According to PBE+U, CoCsNO₄ (Pna2₁, #33) has a net spin moment of 0.0 μ_B/atom. At the PBE level, Co₃Fe₄ (R3, #146) (P = 10 GPa) shows a net spin moment of 2.1 μ_B/atom. According to PBEsol, triiron tetraoxide (Fe₃O₄) (I4₁md, #109) has a net spin moment of 0.0 μ_B/atom. Experimentally, Fe3O4 (Fd-3m) has a saturation moment per atom of 0.586 μB (approximate). According to r2SCAN, Ni₃Pt₄Fe (P4mm, #99) has a net spin moment of 0.9 μ_B/atom. At the LDA level, CrInBr₃ (P2₁/c, #14) (under biaxial strain of -1% in the (001) plane) shows a net spin moment of 0.8 μ_B/atom. According to PBE, Mn2HgS3 (Imm2) (spins ferromagnetic) has a net spin moment of 1.7 μ_B/atom. At the LDA level, Ga₃Ni₁₂Hf (P4/mmm, #123) (under biaxial strain of +2% in the (001) plane) (remark: doubtful) shows a net spin moment of 0.0 μ_B/atom. At the PBE+U level, AlVBa₃O₆ (C2/c, #15) shows a net spin moment of 0.2 μ_B/atom. According to PBEsol, Zr4Cr2C3N3 (P4mm) (spins ferromagnetic) has a net spin moment of 0.4 μ_B/atom. At the PBEsol level, NiFe₂Ru (P4/mmm, #123) shows a net spin moment of 1.3 μ_B/atom. According to vdW-DF-C09, NiMnH₄ (Cmmm, #65) has a net spin moment of 0.5 μ_B/atom. According to PBE, Ni₄YP₂ (P4₂/mnm, #136) has a net spin moment of 0.0 μ_B/atom.